Task: estimate the r2SCAN+rVV10 result for Cs2KLuI6 (Fm-3m).
Answer: magnetization M 0.00 Bohr magnetons per atom